DFT results

## BaSr2Ti3O9 in P4/mmm, neutral O vacancy (site 4 of 4), 30-atom cell
PBE0 results
remark: doubtful: the moment doesn't fit the electron count, so bands are partly filled on this k-mesh
computed width of the largest electronic gap close to E_F: 2.315 eV
computed electronic gap between occupied and empty levels: 0.000 eV
net spin magnetic moment per cell: 1 μ_B
largest on-site spin moment: 0.208 μ_B

## HfSnPtS6 in P3m1
HSE06+D3(BJ) results
computed width of the largest electronic gap close to E_F: 1.478 eV
computed electronic gap between occupied and empty levels: 1.478 eV